- an extra W atom in amorphous Al3O3N, charge +1, mean over cells' lowest sites: r2SCAN meta-GGA (remark: this method missed its lab check; a learned potential made the glass) distance from W to its nearest atom 2.04 Å
- germanium (Fd-3m), W substituting for Ge at the 30° Shockley partial, Burgers vector 1/6⟨112⟩, line along ⟨110⟩, glide plane (111), core structure: glide set, with its core atoms paired along the line, one defect per 16.1 Å of line: r2SCAN meta-GGA distance from W to its nearest atom (at the core, charge 0) 2.48 Å, Löwdin charge of W (at the core, charge 0) 0.55 e, Hirshfeld moment of W (at the core, charge 0) 1.57 μB, distance of its best site from the core's centre (charge 0) 4.4 Å, excess Voronoi volume of its best site in the clean core (charge 0) 0.3 %